First-principles data

a-ZrO2, one N2 molecule, at rest in the lowest-energy site of one cell, centered 2.19 Å from the nearest atom of the pristine glass, shortest contact N–O 2.28 Å by r2SCAN+rVV10 (remark: a learned potential made the glass; for the intact gas, which may also react with the glass) => Bader charge of the molecule -0.15 e, bond length in the molecule 1.117 Å, largest displacement of an atom of the glass 0.44 Å, strain energy of the glass 0.50 eV
bare NiAl(110), intact adsorbed thiophene, coverage 1.08 per nm² by r2SCAN on r2SCAN+rVV10 geometries => work function with the adsorbate 4.05 eV
wurtzite AlN (space group P6_3mc, no. 186), substitutional oxygen on the nitrogen site next to a missing aluminum atom (O_N–v_Al), charge +1, spin 3/2, about Cs symmetry, nucleus: Al with 4 N at 1.87 to 1.88 Å, 1.88 Å from the atom with the most spin, mean of 2 alike, the higher in isotropic coupling's size of 2 such by PBEsol on HSE06 geometries (remark: a state with opposed spins is lower; the ground state is unsure; the isotropic part lacks core polarization) => isotropic ²⁷Al hyperfine coupling a -8.60 MHz, axial ²⁷Al hyperfine coupling b (A∥ = a + 2b) 0.37 MHz
gas-phase dissociative ionization e⁻ + SiMe2(OH)2 → SiMe2(OH)⁺ + OH + 2 e⁻ by PBE0-D3(BJ)//ωB97X-D3(BJ) (remark: not checked against measurements) => thermochemical threshold energy at 0 K 11.71 eV
H/bcc-W(100) (8.1 atoms nm⁻², randomly deposited, then annealed), sample-averaged (N = 2), 161 Å² surface area per cell by LAK + Boltzmann transport (remark: the same calculation in r2SCAN missed its lab check; the bare face reconstructs in this cell) => diffuseness 1 - p of electron scattering (share of drift momentum lost, 0 if specular) 0.785, added resistivity times thickness per surface of a thick film 17.99 μΩ cm nm
wurtzite CdS (space group P63mc), Ge on S's site by r2SCAN+rVV10 (remark: the spin is unsure) => unpaired electrons (charge +4) 0.0, unpaired electrons (charge +2) 0.0, unpaired electrons (charge +1) 3, unpaired electrons (charge 0) 2, unpaired electrons (charge -1) 1, local moment on the Ge atom (charge +1, in its PAW sphere) 0.82 μB
hydroxylated m-HfO2(-111) with 2.3 terminal OH, 2.3 bridging OH and 2.3 H2O per nm², surface O atom (bonded to 4 Hf; 3.0 Å below the surface's top heavy atom; one of 6 alike) by r2SCAN ΔSCF on r2SCAN+rVV10 geometries (remark: its lab check passed, but had no case like this) => core-level O 1s binding energy (from the vacuum level, calibrated to one measured line) 535.10 eV, core-level O 1s binding-energy shift (relative to the substrate's own line) 0.36 eV, initial-state part of the O 1s shift (relative to the substrate's own line) 0.28 eV, final-state (screening) part of the O 1s shift (relative to the substrate's own line) 0.08 eV
gas-phase dissociative electron attachment e⁻ + GeMe(OMe)3 → Ge(OMe)3⁻ + CH3 by PBE0-D3(BJ)//ωB97X-D3(BJ) (remark: not checked against measurements) => thermochemical threshold energy at 0 K 0.89 eV
Zn segregant at the Ti-terminated Cu(111)/TiN(111) coincidence interface, area per solute 0.66 nm², supercell with 4:3 surface cells, rotation angle 30°, in-plane strains in TiN of -2.4% and -2.4% by r2SCAN (remark: not checked against measurements; an idealized interface, with no sites tried inside the TiN) => segregation energy from a substitutional site in bulk Cu (negative if bound) (most stable site) -0.08 eV
second transition state in the aqueous cleavage of the As-O bond of As(OH)2-OAs(OH)2 (a cluster model of the native oxide of a III-V compound of As) by F⁻, 3 further explicit waters, etchant at 1 mol/L, associative path; at this point: As-O breaks by B3LYP-D4/C-PCM => As-O distance (bond to the leaving group) 3.267 Å, magnitude of the imaginary frequency 59 cm-1
Ga2O3 (space group C2/m, no. 12), monoclinic β-gallia structure with a > c > b and β = 104°, sheared along [001] on (100), all other stresses zero by PBEsol (remark: not checked against measurements; the crystal gives way abruptly) => engineering shear strain at the peak stress 22.8 %
nickel-doped HfO2 in the polar Pca2_1 phase, Ni on 6.25% of cation sites with compensating V_O on 3.12% of O sites, zero pressure, one Hf30Ni2O62 SQS by PBEsol (remark: not checked against measurements) => mean optical permittivity 5.18